Simulation summary

rev-vdW-DF2 gives Ti(CH3NCH2)* dissociation to Ti* + CH3NCH2* over Si/Ti-terminated Ti5Si3(0001) a Ti-N distance in the transition state (breaking bond) of 3.95 Å, a magnitude of the transition state's imaginary frequency (rigid slab) of 107 cm-1, a net Bader charge on the adsorbate in the transition state of -0.11 e and a zero-point correction to the forward barrier of -0.03 eV. HSE06 ΔSCF on r2SCAN+rVV10 geometries gives a B atom (bonded to 3 O of the surface) of the adsorbed product of the step O-H* + (O)2BCl* → (O)3B* + HCl (earlier: BCl3 binds at O-H and loses Cl as HCl, then the grafted group loses Cl as HCl to another O-H) on am-SiO2 with a surface OH concentration of 4.1 per nm² (coverage 0.69 × 10¹⁴ cm⁻²) (remark: not checked against measurements; one small patch, and a learned potential made the glass; the surface is metastable, as it has a lower form; the product may have lower forms) a core-level B 1s binding-energy shift (relative to B bonded to 3 Cl in gaseous BCl3) of -0.99 eV. HSE06 on r2SCAN geometries gives an In atom (bonded to 6 O at 2.10 to 2.25 Å) in amorphous InGaZnO_x (In/Ga/Zn molar ratio 5/1/6) (no defects, quench #2) (remark: such values missed their lab check, which had only other elements; a learned potential made the glass) a quadrupole coupling C_Q of ¹¹⁵In of 163 MHz. r2SCAN+rVV10 predicts that ZrCl4 on clean amorphous InGaZnO4 (molecular adsorption, coverage 0.86 nm⁻²) (remark: one small patch, and a learned potential made the glass) has a deformation energy of the surface of 1.30 eV, a deformation energy of the adsorbate of 2.42 eV, an interaction energy of the deformed adsorbate and surface of -7.48 eV, a nonlocal dispersion term of the adsorption energy of -0.58 eV, a zero-point energy change on adsorption of 0.04 eV and a highest harmonic wavenumber of the adsorbate of 424 cm-1. HSE06 + Boltzmann transport with a constant mean free path predicts that C15 Al2Y (structure optimized with r2SCAN) (remark: the same calculation in r2SCAN missed its lab check) has an ordinary weak-field Hall coefficient at 295 K (negative if electron-like) of 2.53 ×10⁻¹⁰ m³/C. DFT (PBEsol) predicts that the bcc-Mo Σ11[1-10](113) STGB with B impurities (with 1.01 solute atoms per square nanometre) (remark: the same calculation in r2SCAN missed its lab check) has a segregation energy from its most stable site in bulk Mo (negative if bound) (most stable site) of -3.74 eV. HSE06 ΔSCF on r2SCAN+rVV10 geometries gives an O atom (bonded to C, and to Hf of the surface; O-C 1.28 Å, O-surface Hf 2.22 Å) of intact adsorbed Mo(CO)6 on hydroxylated m-HfO2(-111) slab with 2.3 singly coordinated and 2.3 bridge-bonded OH groups per nm² of surface (coverage 0.76 × 10¹⁴ cm⁻²) (remark: its lab check passed, but had no case like this; a bond of the surface opens) a core-level O 1s binding energy (from the vacuum level of the adsorbate-free surface, calibrated to one measured line) of 536.48 eV and a core-level O 1s binding-energy shift (relative to the substrate's own line) of 1.29 eV. DFT (r2SCAN) predicts that orthorhombic YPtGe in Pnma (at the r2SCAN equilibrium geometry, lattice constants ordered b < a < c) has a mean Fermi velocity of 5.97 ×10⁵ m/s. harmonic transition-state theory on rev-vdW-DF2 gives the reaction Mo(N(CH3)2)4* → Mo(CH3NCH2)(N(CH3)2)3* + H* on Si-terminated tetragonal MoSi2(112) precovered with 15.7 Si per nm² (surface cell area 1.65 nm²) (remark: this method missed its lab check on clean surfaces' barriers; the surface itself rearranges; the layer rearranges into a lower form than its reference; an adsorbed state may be short-lived; the barrier may be too high, as the path starts above the reactants' lowest state; the search may have missed a lower arrangement of the layer; the layer is metastable; may be too fast, as any rise to the separated fragments isn't counted) a log10 of the forward rate constant in s⁻¹ (200 °C) of 0.4, a log10 of the forward rate constant in s⁻¹ (300 °C) of 2.6 and a log10 of the forward rate constant in s⁻¹ (400 °C) of 4.1. DD-PBE0 predicts that oxygen vacancy in amorphous Ga–Zn–O (Ga:Zn = 1:1) (remark: a learned potential made the glass; not checked against measurements) has a standard deviation over samples of the transition level (+2/0, between each charge's most stable site) of 0.18 eV. HSE06 + transition-state theory with a kT/h prefactor gives an O vacancy near the interface of amorphous SiO2 on amorphous InGaZnO4 (model 2) (1.2 Å into the amorphous InGaZnO4 from interface 1, total charge +2, reaction: H in the O vacancy + H on a nearby anion → the vacancy + H2) (remark: one path at one site in one model; the reactants have a lower arrangement; not checked against measurements) a log10 of the zero-point-corrected forward rate per second (at 125 °C) of 1.8 and a log10 of the zero-point-corrected forward rate per second (at 400 °C) of 6.6. r2SCAN+rVV10 gives pseudomorphic Ir on Ti(0001) (1 monolayer) (remark: the slab's magnetism may be an artefact) a work function of 4.64 eV, a shortest distance from the first layer to substrate Ti of 2.55 Å, a magnitude of the top layer's Hirshfeld spin moment per atom of 0.00 μB and a top layer's d-band centre relative to the Fermi level of -1.89 eV. HSE06 on r2SCAN geometries gives an O atom (bonded to 1 In and 2 Ga; 2.51 Å from the defect) at an O vacancy holding one H (charge +1; as H on metal; the missing O was bonded to 1 In, 1 Ga and 1 Zn; nearest metals Ga at 1.8 Å, In at 2.1 Å, Zn at 2.5 Å, Ga at 2.8 Å and Zn at 3.4 Å) in amorphous InGaZnO_x (In/Ga/Zn molar ratio 1/2/1) (remark: such values missed their lab check; a learned potential made the glass) a quadrupole coupling C_Q of ¹⁷O of 4.53 MHz. G0W0@r2SCAN + r2SCAN relaxation energies predicts that a lead substitutional on gallium (Pb_Ga) in zinc-blende GaAs in F-43m (remark: spin-orbit coupling matters here, and is left out; not converged with the cell's size; not checked against measurements) has a transition level above valence band (+1/0) of 1.34 eV. Measurements on GaAs (F-43m) find a defect level below the conduction band of 5.752 meV (for Pb, donor, Ga site). r2SCAN+rVV10 gives a 5-layer stack of BN in Ab Bc Ca Bc Ab stacking (anion positions in capital letters, lowest atomic plane first) (remark: not checked against measurements) a mean electrostatic potential at layer 2's atoms minus layer 1's (from the bottom) of 143.3 mV, an electron transfer upward from layer 1 to layer 2 of -3.27 ×10¹² cm⁻², a mean electrostatic potential at layer 3's atoms minus layer 2's (from the bottom) of 121.9 mV, an electron transfer upward from layer 2 to layer 3 of -3.24 ×10¹² cm⁻², a mean electrostatic potential at layer 4's atoms minus layer 3's (from the bottom) of -121.9 mV and an electron transfer upward from layer 3 to layer 4 of 3.24 ×10¹² cm⁻². ωB97M-V//ωB97X-D3(BJ) predicts that gaseous WO2F⁻ (anion of: fluorodioxotungsten) has a ground-state spin multiplicity of 1. rev-vdW-DF2 gives a 5-atom Rh cluster on monolayer 1T-PtSe2 (lowest form found, unreacted with the surface) (remark: the same calculation in r2SCAN+rVV10 missed its lab check; rests on an intact structure that is metastable against reacting with the surface) a binding energy per atom against isolated adatoms (positive if bound) of 0.74 eV, an energy to detach one atom as an isolated adatom of 1.16 eV, an energy per atom relative to the bulk metal of 2.00 eV and a binding energy per atom against free atoms (positive if bound) of 4.11 eV. rev-vdW-DF2 predicts that Ta(NH3)I2 adsorbed on N-terminated ε-TaN(10-11) (remark: some starts fell apart, so it may be short-lived) has a net Bader charge on the adsorbate of 0.37 e, a work function change on adsorption (one adsorbate per 1.12 nm²) of -0.87 eV and a highest harmonic wavenumber of the adsorbate of 3449 cm-1. transition-state theory on PBE0-D3(BJ) predicts that the gas-phase reaction Ta(NEt2)5 → Ta(NHEt)(NEt2)4 + C2H4 (remark: not checked against measurements) has a log10 of the high-pressure rate constant in s⁻¹ (200 °C) of -18.4, a log10 of the high-pressure rate constant in s⁻¹ (300 °C) of -12.9 and a log10 of the high-pressure rate constant in s⁻¹ (400 °C) of -8.9. LC-ωPBE-D3(BJ)/SMD//B3LYP-D4 predicts that the hydrolytic cleavage of the Si-O bond in aqueous Si(OSiH3)(CH3)2-OSiH3 (a cluster representing a low-k OSG dielectric) (3 additional explicit water molecules, pure water, associative mechanism) (remark: this method missed its lab check) has a Gibbs energy barrier at 25 °C (largest rise from the reactants or any minimum reached first) of 131.1 kJ/mol and a log10 of the Eyring rate per bond in s⁻¹ (25 °C, in pure water) of -10.2. hybrid DFT (HSE06) gives O vacancy near the amorphous Al2O3/amorphous InGaZnO4 interface (layer: amorphous Al2O3, distance from interface 1: 2.0 Å, bonded atoms: 2 Al + 1 In) (remark: one site in one model) a net spin moment (charge state 0) of 0.00 μB and a shortest distance across the vacancy, Al-In (charge state 0) of 2.68 Å. rev-vdW-DF2//r2SCAN+rVV10 gives the reaction Hf(MeCp)2Me(OMe) → Hf(MeCp)2(OMe)* + Me* (Hf(MeCp)2Me(OMe) = methoxo(methyl)bis(methylcyclopentadienyl)hafnium) at a full inhibitor layer of acetic acid (bound by AcOH → C2H3O2* + ½ H2; 7.4 per nm²) on bare W(110) (1.48 nm² cell) (remark: not checked against measurements; from a constrained structure, not a true saddle) a transition-state energy (relative to the separated reactants) of 6.77 eV and a shift of the transition-state energy by the inhibitor (inhibited less uninhibited surface, each at its best site) of 9.32 eV. ωB97M-V//ωB97X-D3(BJ) predicts that gaseous Ni(OMe)2⁺ (quartet, cation of: dimethoxonickel) (remark: the doublet is spin-contaminated, so the true gap may differ much; a ground state's spin is unsure) has an electronic energy of the doublet relative to the quartet of 0.01 eV. hybrid DFT (HSE06) gives a defect pair of a boron substitutional on carbon and a boron substitutional on silicon (B_C–B_Si) in 3C-SiC in F-43m (lowest-energy configuration for each charge state) (remark: not checked against measurements) a lowest principal value of the elastic dipole (positive if it expands the crystal) (charge -1, Fermi level at the valence band top) of -3.0 eV, a middle principal value of the elastic dipole (positive if it expands the crystal) (charge -1, Fermi level at the valence band top) of -0.9 eV and a highest principal value of the elastic dipole (positive if it expands the crystal) (charge -1, Fermi level at the valence band top) of -0.9 eV. HSE06 (partly with r2SCAN force constants) + T-matrix and Boltzmann transport predicts that a tin substitutional on aluminum (Sn_Al) in zinc-blende AlP (+1 charge state, 1 × 10²⁰ defects per cm³, excluding phonon scattering by free carriers) (remark: the same calculation in r2SCAN missed its lab check on dopants that give free carriers; the defect's scattering is probably a little low) has a mean phonon-defect scattering rate (1 THz) of 0.50 ns⁻¹, a mean phonon-defect scattering rate (1.5 THz) of 4.0 ns⁻¹, a mean phonon-defect scattering rate (2 THz) of 29 ns⁻¹, a mean phonon-defect scattering rate (3 THz) of 190 ns⁻¹, a mean phonon-defect scattering rate (4 THz) of 75 ns⁻¹ and a mean phonon-defect scattering rate (6 THz) of 53 ns⁻¹. DFT (PBEsol) predicts that a perovskite-type SrTiO3/CaZrO3 superlattice with (111) interfaces (period of 1 + 1 cation planes, relaxed to zero stress, Pc symmetry) (remark: not checked against measurements) has a calculated band gap of 2.93 eV. PBEsol on r2SCAN+rVV10 geometries predicts that a free-standing (101) film of 6 cation layers cut from tetragonal (P42/nmc) Hf0.5Zr0.5O2 (indexed on a 3.6 × 3.6 × 5.2 Å cell, Hf and Zr in alternate planes, bare, doped with 2 La for Hf and 1 O vacancy per 45 Å² cell, dopants in the second cation layer) (remark: the same calculation in r2SCAN+rVV10 missed its lab check; the doped film is only metastable; includes the doped film's leaving its phase with the dopants in the middle) has a segregation energy from the film's middle (negative if favorable) of -0.052 eV per La. r2SCAN on r2SCAN+rVV10 geometries gives a C atom (in C4H14N3Ti; bonded to 3 H and N; one of 4 alike) of the adsorbed product of the step N-Ti(NMe2)3* + NH3 → N-Ti(NH2)(NMe2)2* + HNMe2 (earlier: Ti(NMe2)4 binds at N-H and loses NMe2 as HNMe2) on β-Si3N4(0001) surface with 6.0 NH2 and 6.0 NH groups per nm² (coverage 0.67 × 10¹⁴ cm⁻²) (remark: the product may have lower forms) a Bader charge of C (ground state) of 0.37 e, a Bader charge of C (with the core hole, counting its charge) of -0.76 e, an adsorbate's gain of Bader electrons with the core hole (which overstates the charge transfer) of 0.12 and a range of the initial-state C 1s shifts over the like atoms (highest less lowest) of 0.18 eV. harmonic transition-state theory on r2SCAN+rVV10//rev-vdW-DF2 predicts that the reaction Hf(NH)* → Hf* + NH* on Hf/N-terminated HfN(100) (remark: the same calculation in rev-vdW-DF2 missed its lab check on barriers; the program warned about an electronic state) has a log10 of the forward rate constant in s⁻¹ (200 °C) of -11.3, a log10 of the forward rate constant in s⁻¹ (300 °C) of -7.2, a log10 of the forward rate constant in s⁻¹ (400 °C) of -4.3 and a log10 of the backward rate constant in s⁻¹ (300 °C, per site at unit coverages) of 10.0. r2SCAN+rVV10 gives a 5-atom Ru cluster on bare TiN(100) (lowest heaped or upright form) a shortest Ru-Ru distance within the cluster of 2.48 Å, a shortest distance to a surface N atom of 1.99 Å, a net Bader charge on the cluster of -1.05 e, a net Hirshfeld spin moment on the cluster of 1.5 μB and an adhesion energy against the free cluster frozen in this shape (positive if bound) of 10.60 eV. RPBE//rev-vdW-DF2 predicts that CH2CHCH2O* + O* → CHCHCH2O* + OH* on Co(0001) has an activation barrier from the separately adsorbed reactants of 1.23 eV. transition-state theory on rev-vdW-DF2//r2SCAN+rVV10 gives the reaction Ru(chd)(CO)3 → Ru(chd)(CO)2* + CO* (Ru(chd)(CO)3 = tricarbonyl(1,3-cyclohexadiene)ruthenium) at a full inhibitor layer of aniline (bound by aniline → C6H6N* + ½ H2; 1.9 per nm²) on bare ruthenium(0001) (1.57 nm² supercell, gas pressure 10 Pa) (remark: not checked against measurements; from a constrained structure, not a true saddle; with estimated vibrations) a log10 of the reverse rate constant in s⁻¹ (250 °C) of 7.3 and a log10 of the reaction probability per collision (250 °C) of 0.0.